{"formula": "IrBeB", "sg": "P4/nmm, tetragonal", "xc": "r²SCAN+rVV10", "volume [Å^3/atom]": 9.5}
{"formula": "ScSi2", "sg": "P6/mmm, hexagonal", "xc": "r2SCAN", "calculated VBM–CBM gap [eV]": 0.00}